Computed values

| compound | symmetry | system | theory | remark | lowest optical phonon at the zone centre (negative if imaginary) [cm⁻¹] |
|---|---|---|---|---|---|
| AuGaC₂O₆ | No. 148 | - | PET-OMat-S (machine-learned potential) | - | 63.93 |
| PbGe₃ | No. 63 | at the lattice parameters of SnGe₃ | PBE | - | 26.04 |
| MgGeN₂ | No. 166 | under biaxial strain of +1% in the (0001) plane | MACE-MPA-0+D3(BJ) (machine-learned potential) | - | 188.9 |
| WS₂ | - | 2D sheet, in-plane strain: +1.5%, biaxial | revPBE | - | 276.8 |
| Ba₂CaSn₃O₉ | No. 38 | - | rigid-ion Morse (force field) | doubtful | -45.60 |
| MgLiBi | No. 216 | - | PBE | doubtful | 74.84 |
| AuCu₃O₂ | No. 166 | - | PBE | - | 65.72 |
| Si-II | - | - | PBE | - | 133.5 |
| Hf₃Si₃N₈ | No. 174 | at the lattice parameters of Ge₃Si₃N₈ | PET-OMat-S+D3(BJ) (machine-learned potential) | - | -443.4 |
| In₂CN | No. 166 | - | LDA | - | 115.3 |
| CuScO₂ | No. 160 | at the lattice parameters of CuGaO₂ | PBEsol | - | 88.32 |
| ordered InP₀.₅As₀.₅ | No. 115 | under uniaxial strain of +2.25% in the [001] direction | GFN1-xTB (tight binding) | - | 35.51 |